the [Mg(SO4)(OH)(H2O)4]⁻ anion in water (octahedral, singlet, ligand bound by 1 sulfuryl O; ligand, in any protonation state: sulfate) was studied in B3LYP-D4/C-PCM with no outer waters, where its bond distance d(O–H) for the H with the most positive atomic charge equals 0.970 angstrom, its zero-point energy equals 335.4 kJ mol⁻¹ and its coordination number of magnesium equals 6. The etch step (*Si)(*SiH)2Si(OH) + H2O(g) + NH3(g) → (*SiH)2Si(OH)2 + *SiH + NH3(g) (H2O breaking the Si-Si back bond, with NH3 as the proton's relay) on Si(110), with one H on each top Si atom (1.25 nm² cell) was studied in r²SCAN+rVV10, where its d(Si–O) of the new bond in the product equals 1.66 angstrom and its d(Si–H) of the new bond in the product equals 1.49 angstrom. Within optB88-vdW on rev-vdW-DF2 geometries, an ordered monolayer of the thiol C4H10S (R-SH → RS* + H*, R = butyl, H* on a surface anion) on unfunctionalized RuO2(110) (Γ = 3.4 molecules nm⁻², 2/cell) (remark: not checked against measurements; r2SCAN+rVV10's magnetism here may be an artefact; without spin, though the layer may be magnetic) is found to have a reaction energy per molecule relative to the uncoated surface and gas-phase molecules (negative = favorable) of -2.50 eV. Within r2SCAN, Os migration by the vacancy mechanism in ScAl [Pm-3m] (starting from Os on Sc's site and a vacancy of Sc, whose lowest pair has Os moved to Al's site) (remark: not checked against measurements; the host rearranges differently round the pair and the lone vacancy) is found to have an impurity–vacancy binding energy (positive if attractive) of 0.70 eV. Within ωB97X-D3(BJ), the reactant complex of the gas-phase ligand exchange BBr(CH2CH3)2 + Zn(C2H5)2 → B(CH2CH3)3 + Zn(C2H5)Br (singlet) is found to have a d(Zn–Br) for the bond formed by the reaction of 3.02 angstrom and a Zn-Br Mayer bond order (bond formed by the reaction) of 0.10. Within DD-PBE0 on HSE06 geometries, the S(O)-Zr(Si) complex in α-quartz SiO2 [P3221] (charge +1, spin 1/2, about C1 symmetry, nucleus: S with 1 Si at 2.13 Å and 1 Zr at 2.75 Å, part of the defect and with the most spin) is found to have a ³³S quadrupolar coupling constant CQ of -40.6 MHz and a net spin within the atom's Voronoi cell of 0.893 electrons. Interstitial C (charge +1; spin moment 1 μB; 1.1 Å into the amorphous SiO2 from the interface; nearest its centre are C at 0.0 Å, O at 1.1 Å and C at 1.3 Å) in a stack of SiO2 on 4H-SiC(1-100) was studied in PBEsol on HSE06 geometries (remark: atoms' shifts narrowly missed their lab check; one small model of the interface; includes a wider rearrangement of the stack; atoms move off their sites), where its defect-induced initial-state ΔEB(O 1s) for one atom at a distance of 1.1 Å from the defect center equals 3.04 eV, its defect-induced initial-state ΔEB(C 1s) for one atom at a distance of 1.3 Å from the defect center equals 0.91 eV, its defect-induced Si 2p XPS binding energy shift in the initial-state approximation for the one atom of the lower-valued of 2 types located 2.6 Å from the center of the defect equals 1.01 eV, its defect-induced Si 2p XPS binding energy shift in the initial-state approximation for the one atom of the higher-valued of 2 types located 2.6 Å from the center of the defect equals 1.11 eV, its defect-induced initial-state ΔEB(O 1s) for one atom at a distance of 2.7 Å from the defect center equals 0.75 eV and its defect-induced initial-state ΔEB(O 1s) for one atom at a distance of 2.8 Å from the defect center equals 0.84 eV. Within r²SCAN+rVV10//rev-vdW-DF2, the reaction MoO2(CH3)I* + H* → MoO2I* + CH4* on the Mo(111) surface (remark: the same calculation in rev-vdW-DF2 missed its lab check) is found to have a reaction barrier referenced to the separately adsorbed reactants of 1.05 eV. The reaction N-H* + RuCp2 → N-Ru(C5H5)* + CpH (first ligand exchange) on β-Si3N4(0001) with 6.0 NH2 and 6.0 NH per nm² (1.50 nm² cell) was studied in ωB97M-V//r²SCAN+rVV10 (remark: r2SCAN+rVV10 missed its lab check on barriers; the path ends above the lowest product, and the step's own rise may be far lower), where its effective energy barrier including the desorption step (largest climb from any state to any later state) equals 3.45 eV. Within r2SCAN, chlorine-doped InP (F-43m) with a dopant concentration of 6.1×10²⁰ atoms/cm³ (3.12% of the phosphorus replaced) (periodic array of neutral dopants, at the undoped r2SCAN+rVV10 lattice, site symmetry m, no spin-orbit coupling) (remark: not checked against measurements; the host is distorted throughout the cell) is found to have a VBM energy of the doped crystal relative to the pristine VBM, after alignment at the host cores of -0.032 eV, a VBM spectral weight of 83 %, a Cl contribution to the valence band maximum of 1.3 %, a conduction-band shift ΔEc relative to the undoped crystal, aligned at the host cores of 0.106 eV, a band-unfolding weight of the CBM state of 75 % and a fraction of the conduction band edge state on chlorine of 0.2 %. a regular O atom (as a self-trapping site) near the interface of amorphous HfO2 on amorphous InGaZn4O7 (layer: amorphous HfO2, distance from interface 2: 3.6 Å, bonded atoms: 3 Hf) was studied in HSE06 (remark: one site in one model), where its total spin moment in charge state +1 equals 1 μ_B and its largest atomic Hirshfeld spin population, on O, charge state +1 equals 0.80 μ_B. Within r²SCAN+rVV10//rev-vdW-DF2, CH3CHCHC* → CH3CCHC* + H* on the Sc/Si-terminated ScSi(010) surface (lattice constants c < a < b) (remark: not checked against measurements) is found to have a reaction energy at infinite separation of the adsorbed species of -0.12 eV. Within RPBE//r²SCAN+rVV10, the ligand transfer Cl* + SiI(CH3)3 → I* + SiCl(CH3)3, which hands I to a top Mg atom (originally bonded to 5 Cl) on (10-14)-oriented MgCl2 surface (1.56 nm² surface cell) (remark: r2SCAN+rVV10 missed its lab check on barriers) is found to have an activation energy from the adsorbed state of 1.37 eV, a transition-state energy vs. reactants at infinite separation of 1.49 eV and an activation energy of the reverse reaction, measured from the adsorbed products of 0.63 eV. BaZrO3 (perovskite, 8 f.u. cell, 1 La in place of Ba, 1 N in place of O) (lowest in energy of the arrangements tried, cell shape and volume relaxed, space group C2) was studied in r²SCAN+rVV10 (remark: not checked against measurements), where its average distance from Ba to its bonded neighbors equals 2.920 angstrom, its shortest bond distance involving barium equals 2.696 angstrom, its effective number of neighbours coordinating barium equals 10.9, its largest barium shift from the ideal position equals 0.04 angstrom, its average distance from La to its bonded neighbors equals 2.728 angstrom and its shortest bond distance involving lanthanum equals 2.399 angstrom. Within RPBE on r²SCAN geometries, Mo(V) in V2N [P-31m] (remark: not checked against measurements) is found to have a defect formation energy of dissolved Mo, chemical potentials fixed by bulk Mo and bulk V of 1.06 eV. the reaction AlI3* → AlI2* + I* on Al-terminated Al3Ti(110) precovered with 8.6 Br per nm² (1.4 nm² cell) was studied in rev-vdW-DF2 (remark: this method missed its lab check on clean surfaces' barriers; the layer has a lower arrangement that the search missed; the surface itself rearranges; counts from the reactant's rearranged layer; the top may be too high, as its layer is in a higher form than the reactant's; may include a further rebuilding of the surface; it binds differently on the clean surface), where its change in apparent activation energy relative to the clean surface, both measured from the gas phase equals 3.24 eV. Within r2SCAN, Co(Zr) in tetragonal ZrO2 (remark: this charge state isn't settled) is found to have a Co local moment for q = +4 (PAW sphere) of 2.22 μ_B, a Co local moment for q = +3 (PAW sphere) of 0.96 μ_B, a Co local moment for q = 0 (PAW sphere) of 3.22 μ_B, a Co local moment for q = -1 (PAW sphere) of 3.05 μ_B and a Co local moment for q = -2 (PAW sphere) of 2.68 μ_B. an O vacancy near the interface of Al2O3 on In-terminated InP(001) (0.1 Å into the amorphous Al2O3 from interface 1, the upper cation-terminated (001) face of InP against Al2O3, total charge +2, reaction: H in the O vacancy + H on a nearby anion → the vacancy + H2) was studied in HSE06 (remark: one path at one site in one model; not checked against measurements), where its Ea,rev equals 0.82 eV. The Be(Ga)-C(O) complex in monoclinic Ga2O3 (charge 0, spin 1/2, on the Ga site with 4 O at a mean 1.84 Å and the O site with 3 Ga at a mean 1.87 Å, about C1 symmetry, nucleus: Ga with 4 O at 1.81 to 2.01 Å, 2.83 Å from the atom with the most spin) was studied in HSE06 (remark: this charge is never the stable one; the isotropic part lacks core polarization), where its isotropic hyperfine parameter a(⁶⁹Ga) equals 88.8 MHz and its dipolar hyperfine coupling T(⁶⁹Ga) (A∥ = A_iso + 2T) equals 6.04 MHz. One impact of a neutral 25 eV Ar atom on initially bare TiN(100), after 5.6 exchanges per nm² of N for O (normal incidence, impact parameter 1.02 Å to a topmost O and 1.35 Å to Ti at 0.2 Å below the top, T = 0 K, at maximum force on the projectile) was studied in RPBE on r²SCAN geometries (remark: not checked against measurements; one trajectory, not a mean), where its potential energy relative to the slab at rest and the projectile at infinity equals 13.00 eV. Within r²SCAN on HSE06 geometries, Ir on Al's site in α-Al2O3 [R-3c] (charge -1, spin 1/2, about C1 symmetry, nucleus: O with 3 Al at 1.78 to 1.93 Å and 1 Ir at 2.27 Å, 2.27 Å from the atom with the most spin) is found to have a ¹⁷O nuclear quadrupole coupling e²Qq/h of 2.09 MHz and a net spin within the atom's Voronoi cell of 0.131 electrons. Within r2SCAN, interstitially incorporated Mo in amorphous Na2Si2O5 (q = 0 e, averaged over the simulation cells) (remark: not checked against measurements; a learned potential made the glass; a lower path may be missing; a saddle is unconfirmed; an electronic state is unsure) is found to have a ΔE‡ for 10 Å migration from the lowest-energy site of 3.87 eV. H2 adsorbed on Ru(10-15) precovered with 2.4 PhEt per nm² (1.69 nm² cell, PhEt: ethylbenzene) was studied in optB88-vdW//rev-vdW-DF2 (remark: the same calculation in rev-vdW-DF2 missed its lab check on clean surfaces; an adsorbed state may be short-lived; it may split as it lands; the clean surface's cell may differ in width; it binds differently on the clean surface), where its ΔΔE_ads vs. clean surface (positive = weaker binding) equals 0.44 eV. A Zn atom (bonded to 4 O at 1.86 to 2.13 Å) in amorphous gallium zinc oxide with an atomic Ga:Zn ratio of 1:2 (defect-free quenched configuration #3) was studied in r2SCAN (remark: such values missed their lab check; a learned potential made the glass), where its QCC C_Q for Zn-67 equals -30.8 MHz and its electric field gradient asymmetry parameter equals 0.51.